Computed values

Compound & Theory & Shear elastic modulus [GPa] & Elastic modulus (E) [GPa] \\
\hline
Heusler ScPd$_{2}$Pb & r2SCAN & 27.4 & 77 \\